Ti₄O₅ (I4/m, #87), compare: mixture by PBEsol => volume in PBEsol 9.81 Å³ per atom, formation energy in PBEsol -2.842 eV per atom
WP (I41md) by PBEsol => logarithmic mean energy of the phonons that couple 19.1 meV, London penetration depth without defects 49 nm, coherence length without defects 116 nm, spread of the superconducting gap over the Fermi surface 90 %, product of λ and the phonons' mean square energy 425 meV²
KNb(BO₃)₂ (R3̄, #148) by r²SCAN (remark: without LO-TO splitting) => top optical phonon 1223 cm-1
rocksalt InTe by PBE => density 6.47 g/cm³, energy above competing phases 51 meV/atom, cohesive energy 2.66 eV/atom, states at Fermi level 0.49 per eV per atom; vs observed: InTe (I4/mcm): density 6.29 g/cm³ (298 K)
Lu(SeO₃)F (P2₁/c, #14) by the Bethe-Salpeter equation (on r2SCAN's bands) => total oscillator strength of the first bright exciton 1.59 per nm³, height of the lowest singlet exciton above the lowest triplet 923.4 meV, best-polarised oscillator strength of the first bright exciton 4.8 per nm³, binding energy of the lowest singlet exciton by the Bethe-Salpeter equation 1.162 eV, height of the first bright exciton above the lowest singlet 0.000 meV, separation of the lowest singlet from the first that isn't dark 0.000 meV
ZnGa2TiN4 (I-42m) by r²SCAN => electronic permittivity by r2SCAN 6.41
Pd2Sn (P63/mmc) by PBE => density 10.64 g/cm³, energy above competing phases 25 meV/atom, cohesive energy 4.03 eV/atom, states at Fermi level 0.47 per eV per atom; vs observed: Pd2Sn (paolovite, Pnma): density 11.08 g/cm³ (calculated from cell, X-ray)
SmPaP2 (R-3m) by r²SCAN (remark: 4f moments left out) => net moment 0.00 μB/atom